Calculated properties

With r²SCAN, we obtain for H_{i} in Cu2O [Pn-3m] (net magnetization 1 μB (q = 0), 0 μB (q = -1), metastable geometry for q = -1) (remark: one charge would lose its carrier to a band; such values missed their lab check) a Franck–Condon energy E_FC in final charge state 0, from the ground-state geometry of initial charge state -1 of 0.07 eV, a HR factor, q = 0, starting at the q = -1 geometry of 3.5, an energy of the effective phonon mode at charge 0, 1D configuration coordinate for the 0/-1 transition of 13 meV, a Franck–Condon energy E_FC in final charge state -1, from the ground-state geometry of initial charge state 0 of 0.07 eV, a HR factor, q = -1, starting at the q = 0 geometry of 3.3 and an energy of the effective phonon mode at charge -1, 1D configuration coordinate for the 0/-1 transition of 12 meV. Calculations on an ordered monolayer of the carboxylic acid C7H6O2 (R-COOH → RCOO* + H*, R = phenyl, H* on a surface anion) on bare tetragonal SrTiO3(001), SrO-ended (4.95 molecules per nm², 3 per cell) with optB88-vdW on rev-vdW-DF2 geometries (remark: this kind of calculation missed its lab check; such changes were mostly too negative) yield a work function change upon coating (vacuum level shift, no band bending) of 1.65 eV.